First-principles data

Compound & Case & Theory & Remark & Average defect scattering rate of 2 THz phonons from mass contrast alone [ns⁻¹] & Average defect scattering rate of 3 THz phonons from mass contrast alone [ns⁻¹] & Average defect scattering rate of 4 THz phonons from mass contrast alone [ns⁻¹] & Average defect scattering rate of 6 THz phonons from mass contrast alone [ns⁻¹] & Average defect scattering rate of 8 THz phonons from mass contrast alone [ns⁻¹] & Average defect scattering rate of 12 THz phonons from mass contrast alone [ns⁻¹] \\
\hline
3C-silicon carbide & Be replacing Si, charge -1, 1 unpaired electron, no free-carrier scattering, 1e20 defects/cm³ & PBEsol (partly with r2SCAN force constants) + T-matrix and Boltzmann transport & the same calculation in r2SCAN missed its lab check on dopants that give free carriers; leaves out scattering by the defect's spin or reorientation; from a small supercell, whose images affect the defect strongly; sensitive to a small gap between the defect's levels & 0.034 & 0.17 & 0.56 & 3.0 & 12 & 78 \\